Computed values

When a C atom (in C2H7NOSb; bonded to 3 H and N; C-N 1.46 Å) of the adsorbed product of the step O-Sb(NMe2)2* + H2O → O-Sb(NMe2)(OH)* + HNMe2 (earlier: Sb(NMe2)3 binds at O-H and loses NMe2 as HNMe2) on low-cristobalite SiO₂ (101) facet terminated by single silanols at 4.9/nm² (areal coverage of 0.61 per square nanometer) is calculated with r2SCAN+rVV10 (remark: the product may have lower forms), the shortest C–H bond is 1.09 angstrom, the longest C-H bond distance is 1.10 angstrom and the height above the topmost non-hydrogen atom of the adsorbate-free surface is 2.2 angstrom.
When a C atom (bonded to 2 H, C and Si) of intact adsorbed (3-aminopropyl)triethoxysilane on Ru(0001) with one hcp-bound O atom per four top-layer Ru atoms (2×2 periodicity) (areal coverage of 0.57 per square nanometer) is calculated with r2SCAN+rVV10, the shortest C–H bond is 1.09 angstrom, the longest C-H bond distance is 1.10 angstrom, the length of the C–C bond is 1.54 angstrom, the C-Si bond distance is 1.87 angstrom and the height above the topmost non-hydrogen atom of the adsorbate-free surface is 2.7 angstrom.